DFT results

[r²SCAN] YBiO₃ (space group C2/c): one-dimensional rms displacement of Y atoms at 0 K = 0.036 Å, one-dimensional rms displacement of Bi atoms at 0 K = 0.033 Å, one-dimensional rms displacement of O atoms at 0 K = 0.062 Å
[r²SCAN] CdSiP₂ (cadmium silicon phosphide) (space group I4̄2d): one-dimensional rms displacement of Cd atoms at 0 K = 0.044 Å, one-dimensional rms displacement of Si atoms at 0 K = 0.048 Å, one-dimensional rms displacement of P atoms at 0 K = 0.048 Å
[r²SCAN] Ta₄Rh₅Sb₅ (space group I4̄): one-dimensional rms displacement of Ta atoms at 0 K = 0.028 Å, one-dimensional rms displacement of Rh atoms at 0 K = 0.032 Å, one-dimensional rms displacement of Sb atoms at 0 K = 0.032 Å
[r2SCAN+U] La₅V₂O₁₂ (space group C2): one-dimensional rms displacement of La atoms at 0 K = 0.032 Å, one-dimensional rms displacement of V atoms at 0 K = 0.039 Å, one-dimensional rms displacement of O atoms at 0 K = 0.059 Å
[r²SCAN] Fe2P-type Mn2P (space group P-62m): one-dimensional rms displacement of Mn atoms at 0 K = 0.041 Å, one-dimensional rms displacement of P atoms at 0 K = 0.045 Å
[r²SCAN] SrCaB5O9Cl·H2O (space group P1): one-dimensional rms displacement of Sr atoms at 0 K = 0.046 Å, one-dimensional rms displacement of Ca atoms at 0 K = 0.051 Å, one-dimensional rms displacement of H atoms at 0 K = 0.141 Å, one-dimensional rms displacement of B atoms at 0 K = 0.051 Å, one-dimensional rms displacement of O atoms at 0 K = 0.056 Å, one-dimensional rms displacement of Cl atoms at 0 K = 0.063 Å
[r2SCAN+rVV10] AgMg₂InSe₄ (space group I4̄2m): one-dimensional rms displacement of Ag atoms at 0 K = 0.055 Å, one-dimensional rms displacement of Mg atoms at 0 K = 0.062 Å, one-dimensional rms displacement of In atoms at 0 K = 0.043 Å, one-dimensional rms displacement of Se atoms at 0 K = 0.047 Å
[r²SCAN] K₂MgH₄ (space group I4/mmm): one-dimensional rms displacement of K atoms at 0 K = 0.062 Å, one-dimensional rms displacement of Mg atoms at 0 K = 0.059 Å, one-dimensional rms displacement of H atoms at 0 K = 0.152 Å